| Compound | Space group | Method | Mean distance from the Ti site to its 14 nearest neighbours [Å] |
|---|---|---|---|
| TiAg2In | P2/m | PBEsol | 3.019 |